- bare Ru(0001), reaction Ru(EtCp)2 → C14H17Ru* + H* (by C-H scission; Ru(EtCp)2 = bis(ethylcyclopentadienyl)ruthenium) at a full inhibitor layer of pyridine (bound by pyridine → pyridine*; 2.5 per nm²), less one molecule per cell,, 1.57 nm² cell: optB88-vdW//r2SCAN+rVV10 (remark: not checked against measurements) transition-state energy (relative to the separated reactants) 0.12 eV, activation barrier (from the adsorbed state) 1.47 eV, shift of the transition-state energy by the inhibitor (inhibited less uninhibited surface, each at its best site) 1.79 eV, reaction energy (from the separated reactants to the adsorbed products) -0.30 eV
- a-SiO2 with a surface OH coverage of 4.1 per nm², reaction Mo(CO)6 → Mo(CO)5* + CO at a full inhibitor layer of (dimethylamino)trimethylsilane (bound by SiMe3(NMe2) + H* → SiC3H9* + C2H7N; 2.8 per nm²), less one molecule per cell,, 1.45 nm² cell: r2SCAN+rVV10 (remark: not checked against measurements; one patch of a glass that a learned potential made; the slab has a lower form) transition-state energy (relative to the separated reactants) 0.80 eV, activation barrier (from the adsorbed state) 1.40 eV, shift of the transition-state energy by the inhibitor (inhibited less uninhibited surface, each at its best site) 0.43 eV, reaction energy (from the separated reactants to the adsorbed products) 0.53 eV, reaction energy (from the separated reactants to the separated products) 0.72 eV
- amorphous Si3N4 with 4.3 NH2 and 4.3 NH per nm², reaction [C4H10N]H* + Ru(EtCp)2 → [C4H10N]Ru(EtCp)* + EtCpH (Ru(EtCp)2 = bis(ethylcyclopentadienyl)ruthenium) at a full inhibitor layer of butylamine (bound by BuNH2 → C4H11N*; 1.7 per nm²), 1.16 nm² cell: r2SCAN+rVV10 (remark: not checked against measurements; a spectator ligand has slipped on or left its metal; an unconfirmed saddle; its edge-sharing tetrahedra may be unusually reactive; one patch of a glass that a learned potential made; other bonds change too; the slab has a lower form) transition-state energy (relative to the separated reactants) 2.41 eV, activation barrier (from the adsorbed state) 3.52 eV
- a-Al2O3 with a surface OH coverage of 7.2 per nm², reaction Mo(MeCp)(CO)2(NO) → Mo(MeCp)(CO)(NO)* + CO (Mo(MeCp)(CO)2(NO) = dicarbonyl(methylcyclopentadienyl)(nitrosyl)molybdenum) at a full inhibitor layer of acetic acid (bound by AcOH + OH* → C2H3O2* + H2O; 5.4 per nm²), less one molecule per cell,, 1.11 nm² cell: rev-vdW-DF2//r2SCAN+rVV10 (remark: not checked against measurements; one patch of a glass that a learned potential made; the reference layer relaxed to a lower form; the slab has a lower form) transition-state energy (relative to the separated reactants) 2.43 eV, activation barrier (from the adsorbed state) 3.21 eV, shift of the transition-state energy by the inhibitor (inhibited less uninhibited surface, each at its best site) 2.09 eV, reaction energy (from the separated reactants to the adsorbed products) 1.47 eV, reaction energy (from the separated reactants to the separated products) 1.64 eV